According to PET-OMat-S (machine-learned potential), rhombohedral HgSnBi₂ (space group R-3m) (remark: doubtful: it relaxed to a cell whose proportions differ from the given one's by over 8%) has a lowest optical phonon frequency at Γ (imaginary shown as negative) of 43.62 cm^-1.
According to PBEsol, cubic SrPdP (space group P2₁3) has a lowest optical phonon frequency at Γ (imaginary shown as negative) of 80.78 cm^-1.
According to PBEsol, Ti2NbC (space group C2/m) has a lowest optical phonon frequency at Γ (imaginary shown as negative) of 62.66 cm^-1.
At the PBEsol level, rhombohedral BaPbF₆ (barium hexafluoroplumbate) (space group R-3) shows a lowest optical phonon frequency at Γ (imaginary shown as negative) of 84.11 cm^-1.
According to PBEsol, orthorhombic AgZn₄ (space group Immm) has a lowest optical phonon frequency at Γ (imaginary shown as negative) of 72.85 cm^-1.
According to SevenNet-l3i5 (machine-learned potential), CoCuAl3 (space group R3m) has a lowest optical phonon frequency at Γ (imaginary shown as negative) of 79.60 cm^-1.
According to SOGGA, orthorhombic IrPTe (space group Pmn2₁) has a lowest optical phonon frequency at Γ (imaginary shown as negative) of 101.0 cm^-1.
According to PET-OMAD-S (machine-learned potential), Mg4Ga2N (space group I41/amd) has a lowest optical phonon frequency at Γ (imaginary shown as negative) of 77.74 cm^-1.
At the MACE-MPA-0 (machine-learned potential) level, monoclinic CaMgAuAl (space group C2/m) shows a lowest optical phonon frequency at Γ (imaginary shown as negative) of 60.33 cm^-1.
At the PBEsol level, tetragonal VMoFe₂ (space group P4/mmm) shows a lowest optical phonon frequency at Γ (imaginary shown as negative) of 142.3 cm^-1.
At the SevenNet-l3i5 (machine-learned potential) level, Nb4W5Mo (space group P4/mmm) shows a lowest optical phonon frequency at Γ (imaginary shown as negative) of 41.32 cm^-1.
At the MACE-MPA-0 (machine-learned potential) level, tetragonal Nb₄VGa₃ (space group I4/mcm) shows a lowest optical phonon frequency at Γ (imaginary shown as negative) of 86.72 cm^-1.